First-principles data

Si₃CGe₂ (space group #156) by PBEsol => unit-cell parameter a 3.643 Å, unit-cell edge length c 9.113 Å, ρ_calc 3.828 g cm⁻³, mean nearest-neighbour distance 2.152 Å, minimum interatomic distance 1.904 Å
TlGa₃Ge₄Te₄ (space group #1), Pb_{Ga} defect (site 2 of 3), 1 out of 6 by PBE+D3(BJ) => unit-cell parameter a 4.172 Å, unit-cell edge length b 7.176 Å, unit-cell edge length c 11.98 Å, average nearest-neighbor distance at the 4-coordinate dopant site 2.904 Å, volume change per atom 2.454 %